First-principles data

Calculations on monoclinic Ba$_2$Sn$_3$O$_8$ (C2/m) (-0.75% equibiaxial strain in (001)) with SevenNet-l3i5 (machine-learned potential) yield a strain energy of 0.699 meV/atom and a ⟨σ$_∥$⟩ (tension positive) of -0.887 GPa.